m-HfO2, hydrogen-oxygen pair (H_i–O_i), charge state 0, total spin 1/2, approximate point group C1
functional: DD-PBE0 on HSE06 geometries
remark: this charge is never the stable one
net spin on all the H atoms: 0.00 electrons
net spin on all the Hf atoms: -0.02 electrons
net spin on all the O atoms: 1.02 electrons

baddeleyite (ZrO2), hydrogen-hydrogen pair (H_i–H_i), charge state +1, total spin 1/2, approximate point group C1
functional: PBEsol on HSE06 geometries
remark: this charge is never the stable one
net spin on all the H atoms: 0.01 electrons
net spin on all the O atoms: 0.31 electrons
net spin on all the Zr atoms: 0.68 electrons

Si2N2O (Cmc21, #36), vacancy-hydrogen pair (V_N–H_i), charge state -1, total spin 1/2, approximate point group C1
functional: r2SCAN on HSE06 geometries
remark: this charge is never the stable one
net spin on all the H atoms: 0.12 electrons
net spin on all the N atoms: 0.20 electrons
net spin on all the O atoms: 0.06 electrons
net spin on all the Si atoms: 0.63 electrons

α-quartz SiO2, zirconium-hydrogen pair (Zr_Si–H_i), charge state 0, total spin 1/2, approximate point group C1
functional: DD-PBE0 on HSE06 geometries
remark: this charge is never the stable one
net spin on all the H atoms: 0.02 electrons
net spin on all the O atoms: 0.29 electrons
net spin on all the Si atoms: 0.08 electrons
net spin on all the Zr atoms: 0.61 electrons

beta-Si3N4 (P63/m), Si on N's site next to interstitial H, charge -1, spin 1/2, on the N site with 3 Si at a mean 1.74 Å, about C1 symmetry
functional: DD-PBE0 on HSE06 geometries
remark: this charge is never the stable one
net spin on all the H atoms: 0.21 electrons
net spin on all the N atoms: 0.22 electrons
net spin on all the Si atoms: 0.58 electrons

rutile TiO2 (P42/mnm), interstitial H next to interstitial H, charge +1, spin 1/2, about C1 symmetry
functional: PBEsol on HSE06 geometries
remark: this charge is never the stable one
net spin on all the H atoms: 0.00 electrons
net spin on all the O atoms: 0.03 electrons
net spin on all the Ti atoms: 0.97 electrons